compound & symmetry & method & remark & result \\
\hline
hexagonal Pt$_{2}$Si$_{3}$(10$\bar{1}$0) covered by tetragonal Ta$_{2}$Si(101) & - & r2SCAN+rVV10 & - & work of separation 3.56 J/m²; shortest distance across 2.38 Å; contact potential -0.948 eV \\
In$_{0.25}$Al$_{0.1875}$Ga$_{0.5625}$As–GaAs$_{1-x}$Sb$_{x}$ (x = 0.25) heterointerface on GaAs(001) & - & HSE06 + spin-orbit coupling & - & electron barrier from the first layer into the second 0.0627 eV; hole barrier from the first layer into the second -0.386 eV; calculated first layer's gap 1.26 eV; calculated second layer's gap 0.941 eV \\
La$_{2}$(CN$_{2}$)$_{3}$ & C2/c & r²SCAN & - & bulk modulus 82 GPa \\
cubic Nb$_{3}$Pt(110) covered by tetragonal Sn(101) & - & r2SCAN+rVV10 & - & work of separation 3.36 J/m²; shortest distance across 2.78 Å; contact potential 0.376 eV \\
monoclinic V$_{2}$Se$_{9}$(110) covered by trigonal Ta$_{2}$C(0001) & - & r2SCAN+rVV10 & this method failed a lab check: work of separation & work of separation 3.20 J/m² \\
Al in contact with InP(110) & - & r²SCAN & - & interface energy 0.412 J/m² \\
cubic LiZnN(110)/cubic Ge(110) & - & r2SCAN+rVV10 with HSE06 band edges & - & valence offset (film less substrate) -1.40 eV; conduction offset (film less substrate) -0.171 eV \\
cubic Cu(111) covered by hexagonal ZrTe(11$\bar{2}$0), fit 3 & - & r2SCAN+rVV10 & - & work of separation 1.90 J/m²; shortest distance across 2.52 Å; contact potential -1.24 eV \\